Calculated properties

crystal & space group & case & functional & result \\
\hline
Sc₄PSe₃ & Pm3̄m & -1% biaxial strain in the (111) plane & WC & energy relative to the unstrained structure 1.825 meV atom⁻¹; mean in-plane normal stress in the tension-positive convention -1.438 GPa \\
Ag₂CuAsTe₄ & I4̄ & +1% biaxial strain in the (110) plane & HSE & energy relative to the unstrained structure 1.324 meV atom⁻¹; mean in-plane normal stress in the tension-positive convention 0.709 GPa \\
zinc-blende gallium nitride & F4̄3m & +1.5% shear strain between [110] and [001] & GGA-PBEsol & energy relative to the unstrained structure 1.213 meV atom⁻¹; shear stress τ 2.297 GPa \\
Cd₂Zn₂S₃Se & Cmm2 & +3.6% uniaxial strain along [010], other dimensions held & BEEF-vdW & energy relative to the unstrained structure 7.512 meV atom⁻¹; tension-positive uniaxial stress 2.963 GPa \\
MgO & P42/mnm & -1% uniaxial strain along [110] & GGA-PBEsol & energy relative to the unstrained structure 0.571 meV atom⁻¹; tension-positive uniaxial stress -1.299 GPa \\
RbTlCuAuI4 & C2 & -0.5% uniaxial strain along [100] & PET-OMat-S (machine-learned potential) & energy relative to the unstrained structure 0.037 meV atom⁻¹; tension-positive uniaxial stress -0.057 GPa \\
CuAu-ordered copper aluminum diselenide & - & +0.8% uniaxial strain along [110] & DFT-LDA & energy relative to the unstrained structure 0.163 meV atom⁻¹; tension-positive uniaxial stress 0.301 GPa \\
rock-salt titanium nitride & Fm3̄m & -1% biaxial strain in the (111) plane & MEAM (force field) & energy relative to the unstrained structure 3.841 meV atom⁻¹; mean in-plane normal stress in the tension-positive convention -6.578 GPa \\
Ga₃AlNAs₃ & Pm & +0.5% biaxial strain in the (001) plane & GFN1-xTB (tight binding) & energy relative to the unstrained structure 0.404 meV atom⁻¹; mean in-plane normal stress in the tension-positive convention 0.624 GPa \\
Ba₂Cu₂Cd₂S₅ & C2/m & +2% uniaxial strain along [001], other dimensions held & PET-OMAD-S+D3(BJ) (machine-learned potential) & energy relative to the unstrained structure 2.210 meV atom⁻¹; tension-positive uniaxial stress 1.611 GPa \\
Al₂AsSb & P4̄m2 & +2.4% biaxial strain in the (001) plane, other dimensions held & rSCAN & energy relative to the unstrained structure 12.77 meV atom⁻¹; mean in-plane normal stress in the tension-positive convention 3.148 GPa \\
BC8 silicon & - & +5.4% shear strain between [001] and [110] & GGA-PBEsol & energy relative to the unstrained structure 10.18 meV atom⁻¹; shear stress τ 3.155 GPa \\
wurtzite aluminum nitride & - & -1.2% biaxial strain in the (10-10) plane & PBEsol+D3(BJ) & energy relative to the unstrained structure 3.882 meV atom⁻¹; mean in-plane normal stress in the tension-positive convention -4.839 GPa \\
BiSbSeTe₂ & P2/m & +1.5% uniaxial strain along [010] & DFT-LDA & energy relative to the unstrained structure 1.181 meV atom⁻¹; tension-positive uniaxial stress 0.846 GPa \\
CdI2-type silicon disulfide & - & +1% uniaxial strain along [11-20], other dimensions held & vdW-DF3-opt2 & energy relative to the unstrained structure 1.094 meV atom⁻¹; tension-positive uniaxial stress 1.915 GPa \\
calcium tungstate (CaWO₄) & P2/c & -0.8% biaxial strain in the (100) plane & GGA-PBEsol & energy relative to the unstrained structure 0.839 meV atom⁻¹; mean in-plane normal stress in the tension-positive convention -1.341 GPa \\